Computed values

formula, space group, system, method, remark, result
CrHfNbO6, P42nm, -, r2SCAN+U and HSE06, -, electronic permittivity 4.94; ionic permittivity 22.9; refractive index 2.22; birefringence 0.137; reflectance below the gap 0.144; electronic polarisability 14.0 Å³ per formula unit
orthorhombic Rh1 S3 Sb1, "Pnma, No. 62", temp. 600 K, DFT (r2SCAN), -, median speed (heat carriers along the best direction) 2.0 km/s; median lifetime (heat carriers along the best direction) 4.5 ps
monoclinic Pt1 S4 Sn1, "P2/m, No. 10", conduction electrons, HSE06 + spin-orbit coupling, -, highest power factor over relaxation time (300 K) 21 ×10¹⁰ W/(m K² s); highest power factor over relaxation time (600 K) 55 ×10¹⁰ W/(m K² s); highest power factor over relaxation time (900 K) 79 ×10¹⁰ W/(m K² s)
orthorhombic La3 P1 Se6, "Cmc21, No. 36", -, r2SCAN+rVV10 and r2SCAN, -, largest longitudinal e 0.27 C/m²; largest longitudinal d 5.5 pC/N; largest shear d 6.0 pC/N; size of hydrostatic d 2.1 pC/N; largest longitudinal g 48.7 mV m/N; largest thickness coupling k2 1.0 %
triclinic Co1 Gd7 I12, "P1, No. 1", temp. 300 K, r2SCAN+rVV10, -, median free path (heat carriers) 28 nm; median speed (heat carriers) 1.4 km/s; median lifetime (heat carriers) 18 ps
orthorhombic B2 H8 Sr1, "Pbcn, No. 60", holes in the valence band, HSE06 + spin-orbit coupling, -, "highest power factor over relaxation time (with a coefficient of at least 100 microvolt per K, 300 K) 7.3 ×10¹⁰ W/(m K² s)"
wurtz-kesterite Li2CoSnS4, -, -, r2SCAN and PBEsol+U, signs depend on the cell's orientation, piezoelectric stress coefficient (e31) 0.05 C/m²; piezoelectric stress coefficient (e32) -0.06 C/m²; piezoelectric stress coefficient (e33) -0.01 C/m²; piezoelectric stress coefficient (e35) 0.08 C/m²
monoclinic S1 Sc2 Se2, "C2/m, No. 12", temp. 300 K, DFT (r2SCAN), -, lattice thermal conductivity 4.3 W/(m K); isotopically pure lattice thermal conductivity 4.3 W/(m K); lattice thermal conductivity in 100 nm grains 2.9 W/(m K); lattice thermal diffusivity 2.6 mm²/s; isochoric heat capacity 1.66 MJ/(m³ K); heat capacity weighted anharmonic linewidth percent of frequency 1.5
cubic Ge2 O7 Yb2, "Fd-3m, No. 227", -, r2SCAN and HSE06, -, strongest infrared line 402 cm-1; strongest infrared line's intensity 3438 km/mol; total infrared intensity 8376 km/mol; highest polar longitudinal frequency 714 cm-1
Mg2B2O5, P-1, -, DFT (r2SCAN), -, highest phonon frequency 1579 cm-1; highest longitudinal phonon frequency at gamma 1571 cm-1; mean phonon frequency 570 cm-1; Debye temperature of the mean phonon frequency 1093 K; widest phonon gap 171 cm-1; zero point energy 105.9 meV/atom
La3YS6, R-3, at 300 K, r2SCAN+rVV10, -, lattice thermal conductivity 3.7 W/(m K); isotopically pure lattice thermal conductivity 3.7 W/(m K); lattice thermal conductivity in 100 nm grains 2.1 W/(m K); lattice thermal diffusivity 2.7 mm²/s; isochoric heat capacity 1.34 MJ/(m³ K); heat capacity weighted anharmonic linewidth percent of frequency 1.4
HfZrSi2O8, I-4m2, at 300 K, DFT (r2SCAN), -, lattice thermal conductivity (a) 17 W/(m K); lattice thermal conductivity (b) 17 W/(m K); lattice thermal conductivity (c) 18 W/(m K)